First-principles data

Formula & Space group & Functional & Remark & ΔH_mix relative to HfTiCl8 (P2) and HfTiBr8 (P2) [meV per atom] \\
\hline
triclinic TiHfBrCl7 & P1 & PBE+D3(BJ) & - & 4.029 \\
HfTiBr5Cl3 & P1 & HSE06 & doubtful: it includes the strain energy of another functional's geometry & 1.534 \\